First-principles data

Q: What does r2SCAN give for Fe₄TiMg in F4̄3m?
A: The stiffness matrix element C11 is 158 GPa, the stiffness matrix element C12 is 80.9 GPa and the stiffness matrix element C44 is 77.5 GPa.